Computed values

Task: estimate the r2SCAN+rVV10 result for SiHCl3 on hydroxylated wurtzite ZnO(0001) (5.6 bridging OH/nm²) (coverage 0.92 per nm², reacted: split into SiHCl2 (on O) and Cl (on Zn), 1 Si-Cl bond opened) (remark: not checked against measurements; the slab has an unscreened polarization field; other products may be lower).
Answer: reactive adsorption energy from the gas (negative if exothermic) -3.30 eV

Task: estimate the RPBE//r2SCAN+rVV10 result for the etch step (*N)2(*NH)Si(CH3) + HF(g) + H2O(g) → (*N)2SiF(CH3)···*NH2 + H2O(g) (HF adding across the Si-N back bond (to *NH), with H2O as the proton's relay) on β-Si3N4(0001) with 6.0 × 10¹⁴ NH2/cm² and 6.0 × 10¹⁴ NH/cm² (1.50 nm² surface cell) (remark: not checked against measurements; a proton is already shared or passed in the adsorbed state).
Answer: E_coads (both molecules before reaction, negative when bound) -0.64 eV

Task: estimate the r2SCAN+rVV10 on rescaled rev-vdW-DF2 geometries result for substitutional H at a site 4.4 Å below the Ru(10-11) surface (H at the vacancy edge, cost of creating the vacancy included) (remark: the same calculation in rev-vdW-DF2 missed its lab check on pure metals).
Answer: E_f(H_Ru) with μ_H = ½ E(H2, g) and μ_Ru from bulk Ru 2.59 eV

Q: What does hybrid DFT (HSE06) give for Sc on Hf's site next to Sn on Hf's site in monoclinic HfO2 [P21/c] (charge 0, spin 1/2, about C1 symmetry, nucleus: O with 2 Hf at 2.14 to 2.23 Å and 1 Sc at 2.19 Å, with the most spin)?
A: The ¹⁷O isotropic hyperfine coupling constant is -44.7 MHz, the ¹⁷O dipolar hyperfine coupling T (A∥ = a_iso + 2T) is -122 MHz, the ¹⁷O nuclear quadrupole coupling e²Qq/h is -14.4 MHz, the EFG asymmetry (V_xx − V_yy)/V_zz is 0.09, the N↑ − N↓ in the atom's Voronoi cell is 0.827 electrons and the spin-up minus spin-down s occupation in the atom's PAW sphere is 0.012 electrons.

Q: What does LAK on r2SCAN geometries give for an O atom (bonded to 1 In and 3 Zn at 1.96 to 2.16 Å) in In-Zn-O in the amorphous phase (In:Zn at. ratio 1:2) (defect-free, melt-quenched sample 5) (remark: such values missed their lab check; a learned potential made the glass)?
A: The nuclear quadrupole coupling constant C_Q of ¹⁷O is 0.65 MHz.

Q: What does r2SCAN ΔSCF on r2SCAN+rVV10 geometries give for a Cl atom (bonded to Pt of the surface) of reacted SiMe3Cl (split into C3H9Si (on O) and Cl (on Pt)) on Pt(111)-(2×2) with 0.25 ML of O in fcc sites (surface concentration Γ = 0.94 nm⁻²) (remark: not checked against measurements; other products may be lower)?
A: The core-level Cl 2p3/2 binding-energy shift (relative to Cl bonded to Si in gaseous SiMe3Cl, after adding the adsorbate-free surface's work function) is -2.67 eV, the initial-state part of the Cl 2p3/2 shift (relative to Cl bonded to Si in gaseous SiMe3Cl, after adding the adsorbate-free surface's work function) is 0.62 eV and the final-state (screening) part of the Cl 2p3/2 shift (relative to Cl bonded to Si in gaseous SiMe3Cl, after adding the adsorbate-free surface's work function) is -3.29 eV.

Task: estimate the HSE06 on r2SCAN geometries result for an O atom (bonded to 3 In and 1 Zn; 2.78 Å from the defect) at interstitial H (charge -1; as a hydroxyl; nearest metals In at 2.4 Å, In at 2.6 Å, Zn at 2.6 Å, Zn at 2.8 Å and Ga at 2.9 Å) in amorphous InGaZnO4 cooled from the melt at 270 K/ps (remark: such values missed their lab check; a learned potential made the glass; it may ionize in a larger cell; metals trap two of the electrons, and in HSE06 such forms are almost never as stable as charge +1; includes a lasting rearrangement of the glass).
Answer: nuclear quadrupole coupling constant C_Q of ¹⁷O 4.04 MHz

Q: What does DFT (r2SCAN) give for an O atom (bonded to 1 In and 2 Ga; 3.35 Å from the defect) at an O vacancy holding one H (charge -1; as H on metal; the missing O was bonded to 3 Ga; nearest metals Ga at 1.7 Å, Ga at 1.8 Å, Ga at 2.2 Å, In at 3.2 Å and Ga at 3.4 Å) in amorphous In-Ga oxide (In:Ga = 1:5) (remark: such values missed their lab check; a learned potential made the glass; metals trap two of the electrons, and in HSE06 such forms are almost never as stable as charge +1)?
A: The nuclear quadrupole coupling constant C_Q of ¹⁷O is 6.03 MHz and the electric-field-gradient (EFG) asymmetry η is 0.10.

Q: What does DD-r2SCAN + one-dimensional multiphonon theory with HSE06 coupling give for a N-on-B antisite (NB) in h-boron nitride [P6_3/mmc] (μ_tot(q = +1) = 1 μB, μ_tot(q = 0) = 0 μB) (remark: such values missed their lab check badly, and real capture can be far faster)?
A: The direct NMP hole capture cross section, 300 K, charge state 0 is 4.7e-21 cm².

Q: What does transition-state theory on r2SCAN+rVV10 give for Ni₁ on 3% biaxially strained (tensile) graphene (remark: this method missed its lab check on barriers)?
A: The per-path rate constant for hopping in the lowest-barrier direction at 25 °C is 9.1e+06 s⁻¹, the per-path rate constant for hopping in the lowest-barrier direction at 100 °C is 1.2e+08 s⁻¹, the per-path rate constant for hopping in the lowest-barrier direction at 250 °C is 2.5e+09 s⁻¹ and the per-path rate constant for hopping in the lowest-barrier direction at 400 °C is 1.3e+10 s⁻¹.

Q: What does ωB97M(2) with measured sublimation enthalpies give for the reaction Ni(Me-amd)2(g) + 3/5 Si2H6(g) → Ni(s) + 6/5 [CH3][N]1[SiH]2[N]([CH3])[C]12[CH3](g) + 4/5 C2H6(g) + 8/5 CH2NH(g) (Me-amd: N,N'-dimethylacetamidinate) (remark: the same calculation in ωB97M-V missed its lab check)?
A: The Δ_rH(298 K) is 1.01 eV.

Q: What does DFT (r2SCAN) give for a Ga atom (with a share of the trapped electrons; neighbours O at 1.88, 1.90 and 1.93 Å; nearest metal In at 2.70 Å; 1.42 Å from the defect) at an O vacancy (charge 0; the missing O was bonded to 1 In and 3 Ga; nearest metals Ga at 1.4 Å, In at 2.0 Å, Ga at 2.3 Å, Ga at 2.6 Å and Ga at 3.5 Å) in amorphous In-Ga-Zn oxide (In:Ga:Zn = 1:2:1) (remark: such values missed their lab check; a learned potential made the glass)?
A: The NQCC C_Q for Ga-71 is 15.2 MHz and the electric-field-gradient (EFG) asymmetry η is 0.46.

Q: What does r2SCAN+rVV10 give for the reaction Si-N + H2 → Si-H + H-N of one molecule with one Si-N bond in amorphous phase of Hf2Si2O5N2 (at one 1.74 Å bond picked as typical, with the attacked Si bonded to 1 O and 3 N, and the leaving N to 2 Si and 1 Hf at angles of 91° and 138° to the bond, at the transition state) (remark: a learned potential made the glass; other bonds change too; the attacked bond doesn't fully break)?
A: The Bader charge on the attacked Si atom is 3.10 e, the partial charge (Bader) on the leaving N is -1.90 e, the atoms-in-molecules (AIM) net charge of the molecule's attacking hydrogen is -0.46 e and the Bader charge q(H) of the transferred atom is 0.25 e.

Q: What does rev-vdW-DF2//r2SCAN+rVV10 give for the reaction 1/2 F2(g) → F(surface) on bare Ir(100) following fluorine adsorption, 0.9 × 10¹⁴ cm⁻² F added (1.18 nm² surface cell) (remark: r2SCAN+rVV10 missed its lab check)?
A: The average reaction energy from zero to this coverage is -2.69 eV.

Task: estimate the LAK on r2SCAN geometries result for a Ga atom (bonded to 4 O; 2.61 Å from the defect) at an O vacancy with one H 3.9 Å away (charge +1; as H on metal; the missing O was bonded to 3 Ga; the metals nearest to the vacant site are Ga at 1.8 Å, Ga at 2.1 Å, Ga at 2.4 Å, Ga at 2.9 Å and Ga at 3.2 Å) in Ga-Zn-O in the amorphous phase (Ga:Zn at. ratio 5:1) (remark: such values missed their lab check; a learned potential made the glass).
Answer: NQCC C_Q for Ga-71 21.7 MHz

Task: estimate the optB88-vdW on rev-vdW-DF2 geometries result for an ordered monolayer of the phosphonic acid C8H19O3P (R-PO(OH)2 → RPO3H* + ½ H2, R = octyl) on bare (110)-oriented niobium surface (remark: this kind of calculation missed its lab check).
Answer: optimal packing density among 3.72, 4.34 and 5.21 (lowest energy per molecule) 3.72 molecules/nm²

Q: What does optB86b-vdW give for a bilayer of H-MoSTe (S-Mo-Te from the bottom) in AbA CaC stacking (sites labeled bottom to top, uppercase for anions and lowercase for cations) (remark: not checked against measurements; rough, as the gap is nearly or fully closed; sensitive to the choice of valence shells)?
A: The stacking energy relative to AbA BcB is 17.86 meV per unit cell and the interlayer separation measured between the facing planes of atoms is 3.274 Å.

Task: estimate the rev-vdW-DF2 result for the band of the antisymmetric deformation of CH3 bonded to Si (6 modes per cell) at the reacting site before the step O-SiMe3* + ZnEt2 → O-ZnEt* + SiMe3Et (earlier: SiMe3(NMe2) binds at O-H and loses NMe2 as HNMe2) on α-cristobalite SiO2(101) with 4.9 single silanols per nm² (1.6 nm² cell) (remark: not checked against measurements).
Answer: surface-normal component of the infrared intensity per cell 8.7 km/mol

Task: estimate the rev-vdW-DF2 result for the elementary step Al(CH3)Cl* + * → AlCl* + CH3* on Al-terminated Ni2Al3(10-11) (remark: the barrier may be too low, as DFT didn't follow the whole path).
Answer: Al-C bond length in the transition state (breaking bond) 2.52 Å, modulus of the imaginary harmonic frequency of the transition structure on a rigid slab 83 cm⁻¹, net Bader charge on the adsorbate in the activated complex -0.82 e and E_ZPE(TS) − E_ZPE(IS) -0.02 eV

Q: What does r2SCAN-D4/SMD//B3LYP-D4 give for Si nitride Si-N bond cleavage by H2F3⁻ (SiH(OH)2-NHSiH3 cluster, aqueous phase) (extra explicit waters: 3, etchant: 1 M, mechanism: associative) (remark: this method missed its lab check; the change with temperature is unreliable; ωB97M-V's Si-N barriers are far below those from measured etch rates)?
A: The log10 of the Eyring rate constant per bond (s⁻¹) at 80 °C and 1 M etchant is 5.6.

Task: estimate the r2SCAN+rVV10 result for the band of the C-H stretch of CH2 bonded to three Mo (the higher in wavenumber of 2 such; one mode per cell) at the reacting site after the step Me* → CH2* + H* (earlier: Me is adsorbed alone) on Mo(110) with no preadsorbed species (cell area 1.1 nm²) (remark: not checked against measurements; the product may have lower forms).
Answer: surface-normal component of the infrared intensity per cell 1.8 km/mol

Q: What does r2SCAN with a full core hole give for the mean spectrum of 8 random O atoms in In-Zn-O in the amorphous phase (In:Zn at. ratio 1:5) (melt-quench model no. 6, without defects, 1 eV smearing, energy calibration from the experimental ZnO peak position) (remark: such values missed their lab check; a learned potential made the glass)?
A: The O K-edge XANES onset energy at σ = 0.25 Mb is 531.56 eV, the O K-edge XAS centroid (528–548 eV) is 538.59 eV, the position of the 1st of 2 absorption peaks at the O K edge is 534.1 eV and the energy position of oxygen K-edge XANES peak 2 of 2 is 538.0 eV.

Task: estimate the PBEsol on HSE06 geometries result for the Ga–Cu complex (Ga_Al–Cu_i) in corundum (aluminum oxide) (charge +2, spin 1/2, about C1 symmetry, nucleus: Cu with 6 O at 1.90 to 2.04 Å and 2 Al at 2.24 to 2.25 Å, part of the defect and with the most spin).
Answer: N↑ − N↓ in the atom's Voronoi cell 0.566 electrons

Q: What does ωB97X-D3(BJ) give for the gas-phase protolysis TiCpCl3 + HCl → TiCl4 + CpH?
A: The length of the reacting Ti–C bond in the first reactant is 2.32 Å, the MBO of the reacting Ti–C bond in reactant 1 is 2.13, the Ti partial charge in the first reactant (Hirshfeld scheme) is 0.35 e, the length of the reacting H–Cl bond in the second reactant is 1.28 Å and the second-reactant Mayer bond order for the H–Cl bond that undergoes reaction is 0.99.

Q: What does LAK on r2SCAN geometries give for an In atom (bonded to 5 O at 2.07 to 2.24 Å) in In-Zn-O in the amorphous phase (In:Zn at. ratio 1:1) (defect-free, melt-quenched sample 6) (remark: such values missed their lab check, which had only other elements; a learned potential made the glass)?
A: The ¹¹⁵In quadrupolar coupling constant C_Q is -166 MHz.

Task: estimate the BEEF-vdW on rev-vdW-DF2 geometries result for an ordered monolayer of the sulfonic acid C10H5F17O3S (R-SO3H → RSO3* + H*, R = 1H,1H,2H,2H-perfluorodecyl, H* on a surface anion) on TiO2 (anatase, (101) surface, no adsorbates) (2.07 molecules/nm², 2 per cell) (remark: not checked against measurements).
Answer: energy change per molecule on reaction of the gas with the uncoated surface (negative if energy is released) -2.10 eV

Q: What does HSE06-D3(BJ)//r2SCAN+rVV10 give for the reaction SiH2Br2(g) → SiH2Br* + Br* (dissociative adsorption) at neighbouring atoms of two dimers in one row (bare Si and bare Si) on otherwise H-covered Si(001)-2×1 (2.36 nm² cell) (remark: not checked against measurements)?
A: The E_ads of the unreacted molecule (negative = bound) is -0.68 eV and the E_rxn (product vs. separated reactants) is -2.89 eV.

Task: estimate the r2SCAN+rVV10 result for the reaction Si-Si + H2S → Si-SH + H-Si of one molecule with one Si-Si bond in hydrogenated amorphous SiC with 42 atomic percent hydrogen (simulated as Si40C44H60) (final (product) state at a representative Si–Si bond (2.47 Å), attacked Si environment 3 C + 1 Si, leaving Si environment 3 C + 1 Si at 101°, 110° and 119° to the bond) (remark: the glass is a bond-switching model).
Answer: r(Si_attacked···Si_leaving) 3.60 Å, Si–S distance (attacked atom to the molecule's S) 2.14 Å, distance of the transferred hydrogen atom from the molecule's sulfur atom 2.20 Å and distance between the leaving Si and the transferred H 1.47 Å

Task: estimate the optB86b-vdW result for an antiparallel bilayer of GaSe-type AlSe on ZrS2 sliding from AbC AccA to AbC BaaB stacking (registry given bottom first, anions in caps, strained to a shared lattice constant a) (remark: not checked against measurements).
Answer: lattice parameter 3.702 Å, change in the electrostatic potential jump, upper minus lower vacuum -63.5 mV and switchable vertical polarization in 2D (half the absolute difference in areal dipole density between the two states) 0.281 pC/m

Task: estimate the HSE06 on r2SCAN+rVV10 geometries result for 1L SnSiSeTe (SnS-type, top Si/Te, bottom Sn/Se) (initialized with a polar distortion and relaxed) (remark: not checked against measurements; another form is lower than the polar one).
Answer: E_VBM − E_vac,above at k = 0.80·ΓX -4.526 eV and conduction band minimum relative to the vacuum above (at 0.11 of the way from Y to S) -3.730 eV

Q: What does B2GP-PLYP-D3(BJ)//ωB97X-D3(BJ) give for the gas-phase dissociation BMe2(acac) → BMe(acac) + CH3 (acac: acetylacetonato) (remark: not checked against measurements)?
A: The bond dissociation energy at 0 K is 2.26 eV.

Task: estimate the DD-r2SCAN result for an indium–oxygen divacancy (VIn–VO) in bixbyite indium(III) oxide [Ia-3] (6-fold O-coordinated In site, mean distance 2.19 Å, total magnetic moment 1 μB for q = 0 and 0 μB for q = -1) (remark: one charge is never the lowest (negative U)).
Answer: generalized coordinate change ΔQ, charge states 0/-1 3.27 amu^½ Å and largest atomic displacement between the 0 and -1 charge states 0.17 Å